First-principles data

According to PBEsol, the band of the bend of OH bonded to Hf and Si (one mode per cell) at the reacting site after the step O-Hf(OMe)3* + H2O → O-Hf(OH)(OMe)2* + MeOH (earlier: Hf(OMe)4 monomer binds at O-H and loses OMe as MeOH) on SiO2(101) (α-cristobalite, 4.9 single silanols/nm²) (cell area 1.6 nm²) (remark: not checked against measurements; the product may have lower forms) has an absolute IR intensity A per cell (E-field perpendicular to the surface) of 33 km/mol.